Cd2SnO4 in Pbam / vdW-DF2 / calculated smallest direct band-gap energy Eg,dir 0.20 eV
GaAs / r2SCAN+rVV10 / formation energy per atom -0.44 eV atom⁻¹; vs experiment: formation enthalpy -17 kcal/mol (298 K)